SiHCl3 on the fluorinated (111) surface of bixbyite In2O3 carrying 3.4 bridging F atoms per nm² (non-dissociative adsorption, θ = 0.56 nm⁻²) was studied in r2SCAN+rVV10 (remark: at best metastable, as a reacted form is lower in r2SCAN+rVV10), where its shortest interfacial Cl-In bond, adsorbate Cl to substrate In equals 2.81 Å, its shortest interfacial H-In bond, adsorbate H to substrate In equals 1.93 Å, its shortest interfacial Si-O bond, adsorbate Si to substrate O equals 1.69 Å, its maximum adsorption-induced Si–Cl bond length change equals 0.165 Å and its maximum adsorption-induced Si–H bond length change equals 0.156 Å.